Computed values

At the HSE06-D3(BJ)//r²SCAN+rVV10 level, the ligand transfer F* + Al(CH3)3 → CH3* + AlF(CH3)2, which hands CH3 to a top Al atom (originally bonded to 3 O and 3 F; already with 1 CH3 in place of as many F) on fluorinated α-Al2O3(0001), with 15.3 F per nm² (1.37 nm² cell) (remark: not checked against measurements; a surface atom is also pulled from its site; other bonds change too) shows an E(adsorbed products) − E(separated reactants) of 0.30 eV.